{"compound": "rhombohedral CuGaSi2O6", "space_group": "R3", "system": "under biaxial strain of +2% in the (0001) plane", "method": "TASK", "electron effective mass [m₀]": 0.40}